Simulation summary

Ba-substituted perovskite SrTiO3 (4 Ba on Sr sites per 8 formula units) (one quasi-random cell, (001) film at -2% biaxial strain, space group P42mc) was studied in r2SCAN+rVV10 (remark: not checked against measurements; for one orientation of the dopants), where its share of O in the valence band edge equals 0.99 and its share of Ti in the conduction band edge equals 0.96. the breaking of the Ge-O bond in a cluster model of GeO2, Ge(OH)3-OGeH3, by HF with H3O⁺ participation in the aqueous phase (associative mechanism, 3 additional explicit waters, preformed etchant complex at 1 mol/L) was studied in B3LYP-D4/C-PCM (remark: this method missed its lab check), where its Gibbs energy rise at 25 °C (between the two points that set ωB97M-V's barrier) equals 34.9 kJ/mol. Within hybrid DFT (HSE06), F on O's site next to interstitial F in InGaZnO4 (P2/m) (Ga and Zn ordered in rows, charge +2, spin 1, on the O site with 2 Ga and 2 Zn at a mean 1.99 Å, about C1 symmetry, nucleus: F with 1 Ga at 1.84 Å, part of the defect, 5.86 Å from the atom with the most spin) (remark: the defect's images may have set the spin's place) is found to have a net spin on the atom (in its Voronoi cell) of 0.001 electrons and a net p spin on the atom (in its PAW sphere) of 0.001 electrons. V_O with 2 Al replacing 2 adjacent Hf near the a-HfO2/a-In2O3 interface (z = 5.4 Å into amorphous HfO2, with z = 0 at interface 1) was studied in hybrid DFT (HSE06) (remark: one site in one model), where its net spin moment (charge state 0) equals 0.00 μB. The band of the antisymmetric C-H stretch of CH3 bonded to Si (2 modes per cell) at the reacting site after the step SiH3CH3(g) → SiH2CH3* + H* (at the two atoms of one dimer (bare Si and bare Si)) on clean Si(001)-2×1 (2.4 nm² cell) was studied in DFT (PBEsol) (remark: the product may have lower forms), where its mean length of the stretching bonds equals 1.103 Å. Within a collision-limit estimate on PBE0-D3(BJ), the gas-phase reaction SiMe3(tBu) → SiMe3 + tBu (remark: not checked against measurements) is found to have a log10 of an upper bound on the high-pressure rate constant in s⁻¹ (200 °C) of -14.8, a log10 of an upper bound on the high-pressure rate constant in s⁻¹ (300 °C) of -8.6 and a log10 of an upper bound on the high-pressure rate constant in s⁻¹ (400 °C) of -4.3. gaseous ZrCp (name: (cyclopentadienyl)zirconium) was studied in PBE0-D3(BJ)//ωB97X-D3(BJ) (remark: not checked against measurements), where its anion vertical detachment energy equals 0.61 eV. Within transition-state theory on r2SCAN+rVV10, MoCl5 adsorbed on a full inhibitor layer of benzoic acid (bound by PhCOOH + NH2* → C7H5O2* + NH3; 4.3 per nm²) on amorphous Si3N4 with 4.3 NH2 and 4.3 NH per nm² (1.16 nm² cell) (remark: not checked against measurements; one patch of a glass that a learned potential made; the slab has a lower form; with estimated vibrations) is found to have a Arrhenius activation energy of molecular desorption (400 °C) of 0.52 eV, a log10 of the prefactor of molecular desorption in s⁻¹ (400 °C) of 16.5, a log10 of the rate constant of molecular desorption in s⁻¹ (250 °C) of 11.5 and a log10 of the rate constant of molecular desorption in s⁻¹ (400 °C) of 12.7. Within RPBE, Ir (Fm-3m) (in shear on (111) along [-1-12], other stresses relaxed) (remark: not checked against measurements; in r2SCAN an instability sets in before the peak) is found to have an engineering shear strain at the peak stress of 19 %. A Si atom (bonded to 3 H, and to 2 Mo of the surface) of intact adsorbed Si2H6 on Mo(110), with half a layer of O in threefold hollows (2×1) (coverage 0.89 per nm²) was studied in RPBE ΔSCF on r2SCAN+rVV10 geometries (remark: not checked against measurements; partly dissociated, with a bond stretched by over 18%), where its core-level Si 2p3/2 binding-energy shift (relative to Si bonded to 3 H and Si in gaseous Si2H6, after adding the adsorbate-free surface's work function) equals -2.20 eV. the surface reaction Ti(NH)I4(ads) → Ti(HI)NI3(ads) on TiN(100) with N/Ti termination was studied in rev-vdW-DF2 (remark: this method missed its lab check; a much lower path may exist; only an estimate, as no saddle converged), where its activation barrier from the adsorbed reactant equals 4.23 eV. An osmium dopant on a gallium site (OsGa) in beta-Ga2O3 (lowest-energy configuration for each charge state) was studied in hybrid DFT (HSE06) (remark: the supercell may bias an open shell's anisotropy; not checked against measurements), where its lowest principal value of the elastic dipole (positive if it expands the crystal) (charge +1, Fermi level at the valence band top) equals 2.1 eV, its middle principal value of the elastic dipole (positive if it expands the crystal) (charge +1, Fermi level at the valence band top) equals 3.5 eV and its highest principal value of the elastic dipole (positive if it expands the crystal) (charge +1, Fermi level at the valence band top) equals 6.3 eV.